amorphous In-Ga-Zn oxide (In:Ga:Zn = 5:1:3), Zn atom (bonded to 5 O at 2.01 to 2.11 Å), defect-free, quenched sample 3
functional: r²SCAN
remark: such values missed their lab check; a learned potential made the glass
quadrupole coupling C_Q of ⁶⁷Zn: 21.0 MHz
field-gradient asymmetry η: 0.17

a-InGaZnO4 at a low density of 4.75 g/cm³, Zn atom (bonded to 4 O; 3.83 Å from the defect) at interstitial H (charge -1; as H on metal; nearest metals Ga at 1.6 Å, In at 2.6 Å, Zn at 2.7 Å, In at 3.4 Å and Ga at 3.6 Å)
functional: HSE06 on r2SCAN geometries
remark: such values missed their lab check; a learned potential made the glass; usually not the lowest form at this charge
quadrupole coupling C_Q of ⁶⁷Zn: 24.1 MHz

In-Ga-Zn oxide (amorphous, 1:1:2 metal atomic ratio), Zn atom (bonded to 4 O at 1.90 to 2.24 Å), non-defective cell, melt-quench realization 1
functional: r2SCAN with semicore states
remark: such values missed their lab check; a learned potential made the glass
quadrupole coupling C_Q of ⁶⁷Zn: 32.1 MHz

amorphous In-Zn oxide (In:Zn = 1:3), Zn atom (bonded to 4 O; 3.23 Å from the defect) at an O vacancy (charge +2; the missing O was bonded to 3 In and 1 Zn; nearest metals Zn at 1.7 Å, In at 2.6 Å, In at 2.7 Å, In at 2.8 Å and Zn at 3.2 Å)
functional: LAK on r2SCAN geometries
remark: such values missed their lab check; a learned potential made the glass; includes a lasting rearrangement of the glass
quadrupole coupling C_Q of ⁶⁷Zn: -17.6 MHz

amorphous Ga-Zn-O with Ga:Zn = 1:1, Zn atom (bonded to 4 O; 2.68 Å from the defect) at an O vacancy holding two H (charge +2; as one H on metal and a hydroxyl; the missing O was bonded to 2 Ga and 1 Zn; nearest metals Ga at 1.7 Å, Ga at 2.1 Å, Zn at 2.2 Å, Zn at 3.3 Å and Zn at 3.5 Å)
functional: LAK on r2SCAN geometries
remark: such values missed their lab check; a learned potential made the glass
quadrupole coupling C_Q of ⁶⁷Zn: -23.8 MHz

In-Ga-Zn oxide (amorphous, 2:1:1 metal atomic ratio), Zn atom (bonded to 4 O; 3.16 Å from the defect) at an O vacancy (charge +2; the missing O was bonded to 2 In and 1 Zn; nearest metals In at 2.2 Å, Zn at 2.4 Å, In at 2.4 Å, In at 3.1 Å and Zn at 3.2 Å)
functional: HSE06 on r2SCAN geometries
remark: such values missed their lab check; a learned potential made the glass
quadrupole coupling C_Q of ⁶⁷Zn: 48.7 MHz

amorphous In-Ga-Zn oxide (In:Ga:Zn = 1:3:6), Zn atom (bonded to 5 O; 3.29 Å from the defect) at an O vacancy holding one H (charge +1; as H on metal; the missing O was bonded to 1 In, 1 Ga and 1 Zn; nearest metals Ga at 2.0 Å, Zn at 2.3 Å, In at 2.7 Å, Zn at 3.3 Å and Zn at 3.5 Å)
functional: r²SCAN
remark: such values missed their lab check; a learned potential made the glass; includes a lasting rearrangement of the glass; the sign means little, as η is near 1
quadrupole coupling C_Q of ⁶⁷Zn: 13.3 MHz
field-gradient asymmetry η: 0.98

In-Ga-Zn oxide (amorphous, 5:1:6 metal atomic ratio), Zn atom (neighbours O at 1.98, 1.99, 2.15 and 2.16 Å; H at 1.74 Å; nearest metal Zn at 2.60 Å; 1.74 Å from the defect) at interstitial H (charge -1; as H on metal; nearest metals Zn at 1.7 Å, Zn at 1.7 Å, Zn at 1.8 Å, In at 2.9 Å and Zn at 3.3 Å)
functional: r²SCAN
remark: such values missed their lab check; a learned potential made the glass; usually not the lowest form at this charge; includes a lasting rearrangement of the glass
quadrupole coupling C_Q of ⁶⁷Zn: 13.7 MHz
field-gradient asymmetry η: 0.66

amorphous In-Ga-Zn oxide (In:Ga:Zn = 2:1:3), Zn atom (bonded to 4 O; to 5 O without the defect; 3.13 Å from the defect) at interstitial H (charge -1; as H on metal; nearest metals Ga at 1.6 Å, Ga at 2.0 Å, Zn at 2.6 Å, Zn at 3.1 Å and In at 3.3 Å)
functional: HSE06 on r2SCAN geometries
remark: such values missed their lab check; a learned potential made the glass; usually not the lowest form at this charge
quadrupole coupling C_Q of ⁶⁷Zn: 47.8 MHz

amorphous In-Ga-Zn oxide (In:Ga:Zn = 1:1:4), Zn atom (bonded to 4 O at 1.86 to 2.08 Å), defect-free, quenched sample 1
functional: HSE06 on r2SCAN geometries
remark: such values missed their lab check; a learned potential made the glass
quadrupole coupling C_Q of ⁶⁷Zn: -25.9 MHz

amorphous In-Zn-O with In:Zn = 1:1, Zn atom (bonded to 4 O; 2.64 Å from the defect) at interstitial H (charge +1; as a hydroxyl; nearest metals Zn at 2.4 Å, In at 2.5 Å, Zn at 2.6 Å, In at 2.7 Å and Zn at 2.7 Å)
functional: r²SCAN
remark: such values missed their lab check; a learned potential made the glass; includes a lasting rearrangement of the glass
quadrupole coupling C_Q of ⁶⁷Zn: 18.9 MHz
field-gradient asymmetry η: 0.52

amorphous In-Zn-O with In:Zn = 1:2, Zn atom (bonded to 4 O at 1.90 to 1.98 Å), non-defective cell, melt-quench realization 2
functional: LAK on r2SCAN geometries
remark: such values missed their lab check; a learned potential made the glass
quadrupole coupling C_Q of ⁶⁷Zn: 18.1 MHz

amorphous Ga-Zn-O with Ga:Zn = 1:2, Zn atom (bonded to 4 O; 3.84 Å from the defect) at an O vacancy (charge +2; the missing O was bonded to 1 Ga and 2 Zn; nearest metals Zn at 2.5 Å, Zn at 2.5 Å, Ga at 2.9 Å, Ga at 3.1 Å and Ga at 3.4 Å)
functional: LAK on r2SCAN geometries
remark: such values missed their lab check; a learned potential made the glass; includes a lasting rearrangement of the glass
quadrupole coupling C_Q of ⁶⁷Zn: -25.7 MHz

In-Ga-Zn oxide (amorphous, 2:2:1 metal atomic ratio), Zn atom (bonded to 4 O; to 5 O without the defect; 3.77 Å from the defect) at interstitial H (charge -1; as H on metal; nearest metals Ga at 1.6 Å, Ga at 2.4 Å, Zn at 2.5 Å, Zn at 3.0 Å and In at 3.5 Å)
functional: r²SCAN
remark: such values missed their lab check; a learned potential made the glass; usually not the lowest form at this charge; includes a lasting rearrangement of the glass
quadrupole coupling C_Q of ⁶⁷Zn: 8.9 MHz
field-gradient asymmetry η: 0.88

In-Ga-Zn oxide (amorphous, 3:1:2 metal atomic ratio), Zn atom (bonded to 4 O at 1.94 to 2.06 Å), non-defective cell, melt-quench realization 6
functional: r²SCAN
remark: such values missed their lab check; a learned potential made the glass
quadrupole coupling C_Q of ⁶⁷Zn: 13.4 MHz
field-gradient asymmetry η: 0.29